Compound; Case; Theory; Remark; Result
a-HfO₂ with an OH site density of 6.7 sites/nm²; "reaction SiH3(nBu) → SiH2(nBu)* + H* (with one of the surface's OH pulled off it and onto the Si in the product's settled form, so that the unit has no bond to the surface; SiH3(nBu) = butylsilane), in-plane cell area 1.19 nm², pressure of the gas 10 Pa"; transition-state theory on rev-vdW-DF2//r2SCAN+rVV10; "this method missed its lab check on sticking probabilities; one patch of a glass that a learned potential made; with estimated vibrations"; log10 of the rate constant of the reaction from the adsorbed state in s⁻¹ (250 °C) 1.5
a-SiO₂ with an OH site density of 4.1 sites/nm²; "reaction O-H* + CoCp(CO)2 → O-Co(CO)2* + CpH (CoCp(CO)2 = dicarbonyl(cyclopentadienyl)cobalt) at a full inhibitor layer of bis(dimethylamino)dimethylsilane (bound by SiMe2(NMe2)2 + H* → SiC4H12N* + C2H7N; 2.1 per nm²), less one molecule per cell,, in-plane cell area 1.45 nm², pressure of the gas 10 Pa"; transition-state theory on ωB97M-V//r2SCAN+rVV10; "not checked against measurements; one patch of a glass that a learned potential made; the reference layer relaxed to a lower form; the slab has a lower form; with estimated vibrations"; log10 of the rate constant of the reaction from the adsorbed state in s⁻¹ (250 °C) -9.0
amorphous Al2O3 with 7.2 OH per nm²; "reaction [C6H6N]* + GaCl3 → Cl* + [C6H6N]GaCl2 at a full inhibitor layer of aniline (bound by aniline + OH* → C6H6N* + H2O; 4.5 per nm²), 1.11 nm² cell, gas at 10 Pa"; transition-state theory on rev-vdW-DF2//r2SCAN+rVV10; "not checked against measurements; an unconfirmed saddle; one patch of a glass that a learned potential made; the slab has a lower form; with estimated vibrations"; log10 of the rate constant of the reaction from the adsorbed state in s⁻¹ (250 °C) -4.0
Cu (111), bare; reaction Co(CO)3(NO) → O* + C3CoNO3*, in-plane cell area 0.88 nm², pressure of the gas 10 Pa; transition-state theory on rev-vdW-DF2//r2SCAN+rVV10; this method missed its lab check on sticking probabilities; "log10 of the rate constant of the reaction from the adsorbed state in s⁻¹ (250 °C) 6.1; log10 of the reverse rate constant in s⁻¹ (250 °C) -0.5; log10 of the forward rate per site in s⁻¹, ignoring the reverse reaction (250 °C) -3.6"
Ru (0001), bare; "reaction [C5H14NSi]* + Hf(MeCp)2Me2 → Me* + [C5H14NSi]Hf(MeCp)2Me* (Hf(MeCp)2Me2 = dimethylbis(methylcyclopentadienyl)hafnium) at a full inhibitor layer of (dimethylamino)trimethylsilane (bound by SiMe3(NMe2) → SiC5H14N* + ½ H2; 1.9 per nm²), in-plane cell area 1.57 nm², pressure of the gas 10 Pa"; transition-state theory on rev-vdW-DF2//r2SCAN+rVV10; "not checked against measurements; from a constrained structure, not a true saddle; the top may be a constrained point on the way into the layer; with estimated vibrations"; log10 of the rate constant of the reaction from the adsorbed state in s⁻¹ (250 °C) 2.8
W (110), bare; "reaction Zr(NMe2)4 → Zr(NMe2)3* + NMe2* (Zr(NMe2)4 = tetrakis(dimethylamido)zirconium) at a full inhibitor layer of butanethiol (bound by BuSH → C4H9S* + ½ H2; 6.1 per nm²), in-plane cell area 1.48 nm², pressure of the gas 10 Pa"; transition-state theory on rev-vdW-DF2//r2SCAN+rVV10; "not checked against measurements; a surface atom is drawn up, over an unknown barrier; from a constrained structure, not a true saddle; with estimated vibrations"; log10 of the rate constant of the reaction from the adsorbed state in s⁻¹ (250 °C) -74.8
TiN(111), with a full layer of O in the places of the next N, and H on one O in three, carrying the product of Ru(chd)(CO)3 → Ru(chd)(CO)2* + CO; reaction Ru(chd)(CO)2* + H2 → RuH(chd)(CO)2* + H* (with that H on an atom that held the fragment), in-plane cell area 0.93 nm², pressure of the gas 10 Pa; transition-state theory on rev-vdW-DF2//r2SCAN+rVV10; "not checked against measurements; with estimated vibrations"; log10 of the rate constant of the reaction from the adsorbed state in s⁻¹ (250 °C) 4.9
a-Si₃N₄ slab terminated by NH₂ (4.3 nm⁻²) and NH (4.3 nm⁻²); "reaction N-H* + MoCl5 → N-MoCl4* + HCl at a full inhibitor layer of butyltrihydroxysilane (bound by Si(nBu)(OH)3 + NH2* → SiC4H11O3* + NH3; 3.4 per nm²), in-plane cell area 1.16 nm², pressure of the gas 10 Pa"; transition-state theory on rev-vdW-DF2//r2SCAN+rVV10; "not checked against measurements; a higher saddle may lie on the way; from a constrained structure, not a true saddle; its edge-sharing tetrahedra may be unusually reactive; its electronic state is in doubt; one patch of a glass that a learned potential made; the slab has a lower form; with estimated vibrations"; log10 of the rate constant of the reaction from the adsorbed state in s⁻¹ (400 °C) -12.0
O-MoO₂Br*-bearing amorphous MoO₃ surface (4.1 OH per nm², representing native MoOx) formed by O-H* + MoO₂Br₂ → O-MoO₂Br* + HBr; reaction MoO2Br* + H2 → (MoO2Br·H2)* (with its H-H bond parted), in-plane cell area 1.46 nm², pressure of the gas 10 Pa; transition-state theory on rev-vdW-DF2//r2SCAN+rVV10; "not checked against measurements; a structure isn't fully relaxed; one patch of a glass that a learned potential made; the path was followed in a higher electronic state; the precursor's own reaction is doubtful; with estimated vibrations"; log10 of the rate constant of the reaction from the adsorbed state in s⁻¹ (250 °C) -6.1
2×1 reconstruction of Si(100) with one NH₂ and one H coadsorbed on each dimer and NH₂ at the same end of every dimer in a row; "reaction [C4H9S]* + Ru(EtCp)2 → EtCp* + [C4H9S]Ru(EtCp) (Ru(EtCp)2 = bis(ethylcyclopentadienyl)ruthenium) at a full inhibitor layer of butanethiol (bound by BuSH + NH2* → C4H9S* + NH3; 3.4 per nm²), in-plane cell area 1.18 nm², pressure of the gas 10 Pa"; transition-state theory on optB88-vdW//r2SCAN+rVV10; "not checked against measurements; from a constrained structure, not a true saddle; with estimated vibrations"; log10 of the rate constant of the reaction from the adsorbed state in s⁻¹ (250 °C) -35.7